{"compound": "La2Pd4GaAl3", "space_group": "P-4m2, tetragonal", "system": "-3.6% uniaxial strain along [001], other dimensions held", "method": "GGA-PBEsol", "density of states within about 0.2 eV of the Fermi level [states/eV per atom]": 0.602, "uniaxial stress, positive in tension [GPa]": -5.575}
{"compound": "YTi2N3", "space_group": "I4/mmm, tetragonal", "method": "r²SCAN", "density of states within about 0.2 eV of the Fermi level [states/eV per atom]": 0.403}
{"compound": "Pd2CuSn", "space_group": "P4/mmm", "system": "at 2 GPa", "method": "HSE", "remark": "without LO-TO splitting", "highest zone-center phonon [cm⁻¹]": 203}
{"compound": "Ti3V3MoCo", "space_group": "R3, rhombohedral", "method": "SG4", "remark": "doubtful: it includes the strain energy of another functional's geometry", "energy relative to the R-3 order [meV/atom]": 14.94}
{"compound": "CrMn2Pt", "space_group": "Fm-3m, cubic", "method": "PET-OMat-S (machine-learned potential)", "formation energy [eV per atom]": -0.1}
{"compound": "Ir4Pt6Ni2CuAu3", "space_group": "P1", "method": "r²SCAN+SOC", "calculated band gap [eV]": 0.0}
{"compound": "FeCo9Pt2", "space_group": "P3m1, trigonal", "system": "+3% biaxial strain in the (11-20) plane, other dimensions held", "method": "r²SCAN", "density of states within about 0.4 eV of the Fermi level [states/eV per atom]": 0.797, "spin polarisation near the Fermi level [%]": -66.02, "largest spin moment on one atom [μB]": 3.126}
{"compound": "C10H4Br4N2", "space_group": "Cc, monoclinic", "system": "at 4 GPa", "method": "r²SCAN-L", "electron effective mass [electron masses]": 2.44}
{"compound": "K2CaZrSe4", "space_group": "P2/m, monoclinic", "method": "GGA-PBEsol", "hole mass (harmonic mean over directions) [m_e]": 0.408}
{"compound": "Ca3SO6", "space_group": "R-3, rhombohedral", "system": "on the lattice of Ca3SeO6", "method": "HSE", "calculated band gap [eV]": 5.4}
{"compound": "Ag2CdSnS4", "space_group": "Ama2, orthorhombic", "method": "r²SCAN", "hole mass (harmonic mean over directions) [m_e]": 0.316}
{"compound": "MnNiTe", "space_group": "R3m, rhombohedral", "method": "OFR2", "magnetic moment [μB per atom]": 0.0}
{"compound": "TaRh", "space_group": "P4/mmm, tetragonal", "method": "PET-OMat-S (machine-learned potential)", "volume [Å³ per atom]": 16}
{"compound": "Zn4SnSiO8", "space_group": "P3m1", "method": "GGA-PBEsol", "electron effective mass [electron masses]": 0.26}
{"compound": "Cd4SnS5", "space_group": "I4/mmm", "method": "GGA-PBEsol", "formation energy [eV per atom]": -0.5}
{"compound": "CsLuCl2Br2", "space_group": "R3m, rhombohedral", "system": "at 1.5 GPa", "method": "SevenNet-l3i5 (machine-learned potential)", "volume [Å³ per atom]": 33}
{"compound": "LaC2", "space_group": "Fm-3m, cubic", "system": "on the lattice of LaN2", "method": "rSCAN", "density of states within about 0.2 eV of the Fermi level [states/eV per atom]": 0.836, "mean Fermi velocity [10⁵ m/s]": 5.418}
{"compound": "PbH3BrClF", "space_group": "Pnma, orthorhombic", "method": "r²SCAN+D3(BJ)", "electron effective mass [electron masses]": 1.69}
{"compound": "Mn3Si", "space_group": "Pm-3n", "method": "OFR2", "magnetic moment [μB per atom]": 0.6}
{"compound": "ZrMoN2", "space_group": "P4/mmm, tetragonal", "method": "optB88-vdW", "density of states within about 0.2 eV of the Fermi level [states/eV per atom]": 0.684}
{"compound": "Hf3ZrO8", "space_group": "P-4m2, tetragonal", "method": "GGA-PBEsol", "remark": "doubtful", "hole mass (harmonic mean over directions) [m_e]": 1.256}
{"compound": "Ti2WCr2Mo", "space_group": "C2/m, monoclinic", "method": "MACE-MPA-0 (machine-learned potential)", "shear modulus (Hill average) [GPa]": 64.81, "Young's modulus (Hill average) [GPa]": 176.0, "Poisson's ratio (Hill average)": 0.358, "longitudinal speed of sound in a polycrystal [km/s]": 5.812, "transverse speed of sound in a polycrystal [km/s]": 2.733, "elastic Debye temperature [K]": 368.9}
{"compound": "V2In2C", "space_group": "P63/mmc", "method": "GGA-PBEsol", "density [g/cm³]": 7.522, "mean distance to the nearest neighbour [Å]": 2.348, "lattice constant a [Å]": 3.052, "lattice constant c [Å]": 18.80, "mean distance from the V site to its 3 nearest neighbours [Å]": 2.033}
{"compound": "SrMnNiAs2", "space_group": "I-4m2, tetragonal", "method": "GGA-PBEsol", "density [g/cm³]": 6.297, "mean distance to the nearest neighbour [Å]": 2.551, "lattice constant a [Å]": 3.992, "lattice constant c [Å]": 11.62, "mean distance from the Mn site to its 4 nearest neighbours [Å]": 2.376}